Formula, Space group, Method, Reflectance dip wavelength [nm], Minimum reflectance of the dip [%]
Sc2PtCu, Fm-3m, DFT (r2SCAN), 440, 21
SrPd2P4, Fddd, DFT (r2SCAN), 390, 35
Mn2NiGa martensite, I-4m2, DFT (r2SCAN), 550, 50
Y2Pt4ZnGe3, P-4m2, DFT (r2SCAN), 410, 36